DFT results

* amorphous HfO2 film on amorphous In3GaZn2O8, Zn atom (bonded to 2 O at 1.96 to 2.06 Å and 1 Hf at 3.06 Å; 1.5 Å from the defect's centre; 1.0 Å into the amorphous In3GaZn2O8 from the interface) at an O vacancy (charge 0; 0.1 Å into the amorphous HfO2 from the interface) in a stack: r2SCAN ΔSCF on HSE06 geometries (remark: atoms' shifts narrowly missed their lab check; one small model of the interface) Zn 2p core-level shift (CLS) referenced to the same atom in the defect-free cell -0.29 eV
* amorphous 2:1:3 indium-gallium-zinc oxide, Zn atom (neighbours O at 1.98, 2.00, 2.17 and 2.18 Å; H at 1.67 Å; nearest metal Zn at 2.64 Å; 1.67 Å from the defect) at an O vacancy with one H 2.6 Å away (charge -1; as H on metal; the missing O was bonded to 3 In and 1 Zn; the metals nearest to the vacant site are In at 1.8 Å, Zn at 2.3 Å, In at 2.3 Å, In at 2.6 Å and Zn at 2.8 Å): r2SCAN ΔSCF (remark: not checked against measurements; a learned potential made the glass; it may ionize in a larger cell; metals trap two of the electrons, and in HSE06 such forms are almost never as stable as charge +1; without the cell's charged background, about 0.2 eV higher per unit of positive charge) Zn 2p BE shift vs. mean Zn BE of the defect-free film -0.06 eV